DFT results

1. CsNb4O6 [P4/mmm, #123]: r²SCAN width of the hyperbolic range of photon energy 0.00 eV, chroma C* 6, lightness L* 69, redness a* 5, yellowness b* -3, least plasma energy over polarisations 3.26 eV
2. Ta4MoC4 [I4/m]: the bands' velocities (r2SCAN, with PBEsol's spin-orbit correction) plasma energy in r2SCAN, with any correction for spin-orbit coupling 3.80 eV
3. Pt2Si3 [P63/mmc, #194]: G0W0@r2SCAN lifetime of electrons at 2 eV by G0W0 12.8 fs, inelastic mean free path of electrons at 2 eV by G0W0 7.1 nm, inelastic mean free path of electrons at 5 eV by G0W0 1.67 nm, lifetime of holes at 2 eV by G0W0 12.4 fs, inelastic mean free path of holes at 2 eV by G0W0 7.7 nm
4. CuAu-I ordered InGaAs2 [P-4m2]: Boltzmann equation in the hybrid HSE06 share of the lattice thermal conductivity that is tunnelling between modes at 300 K by the Boltzmann equation in HSE06 0.22 %, ratio of the best direction's lattice thermal conductivity to the worst's at 300 K by the Boltzmann equation in HSE06 1.17, lattice thermal conductivity in its worst direction at 300 K by the Boltzmann equation in HSE06 19.96 W/(m K), mean width of the phonons, as a share of their frequency, at 300 K by the Boltzmann equation in HSE06 0.79 %, mean lattice thermal conductivity in HSE06 at 300 K 22.2 W/(m K); vs observed: In0.5Ga0.5As (alloy, F-43m): thermal conductivity 0.05 W/(cm K) (polycrystal, lattice part, minimum of the alloy series)
5. Cd8Te7S [P-42m]: an independent-particle absorption spectrum (r2SCAN, shifted to HSE06's gap) calculated height of the onset of absorption above the band gap 0.03 eV
6. Sr8Bi5Cl [I-4, #82]: r2SCAN+rVV10 formation energy -1.3 eV/atom
7. RbBePO4 (rubidium beryllium phosphate) [Pna21, #33]: r²SCAN bulk modulus 65 GPa
8. Nb4MoMn [P4/mmm, #123], (116)-oriented surface, no spin: r²SCAN surface energy 2.8 J/m2
9. NbZn2Ga [P4/mmm, #123]: r2SCAN+rVV10 density 8.22 g/cm³, energy above competing phases -24 meV/atom, cohesive energy 3.62 eV/atom, states at Fermi level 0.20 per eV per atom
10. Pr3BiTe2 [Cmmm]: r2SCAN+rVV10, with independent particles film's extinction coefficient k at 193 nm 2.14, film's refractive index n at 193 nm 1.65
11. TlScS2 [P63/mmc]: r2SCAN+rVV10 formation energy -1.6 eV/atom
12. ZnInGaTe4 [I-4, #82]: r²SCAN density 5.56 g/cm³, energy above competing phases 3 meV/atom, cohesive energy 2.74 eV/atom